Computed values

crystal	case	theory	remark	(0/-1) charge transition level above the VBM of 4H-SiC [eV]
C_i near the SiO2/4H-SiC(0001) and (000-1) interfaces (structure model 3)	d = 4.9 Å into a-SiO2, interface 1 (4H-SiC Si face, (0001)), 1O+1Si bonded at charge +2, 1O+2Si bonded at charge -1	r2SCAN meta-GGA	one site in one model; includes a wider rearrangement of the stack; the same calculation in HSE06 missed its lab check	2.17